NbNi2Al3 (P4/mmm); PBEsol+DMFT; calculated electronic band gap: 0.0 eV
ordered Hg0.5Zn0.5Se (Cm), 4 GPa; r²SCAN (remark: without LO-TO splitting); highest Γ-point phonon frequency: 239 1/cm
Ga6P2As3Sb (P-4m2), +3% biaxial strain in the (001) plane, other dimensions held; SevenNet-0 (machine-learned potential) (remark: without LO-TO splitting); highest Γ-point phonon frequency: 307 1/cm
Ti2Cu2C (titanium copper carbide) (R-3m), cell parameters taken from Ti2Au2C; HSE12s+SOC; density of states within about 0.2 eV of the Fermi energy: 0.389 states/eV per atom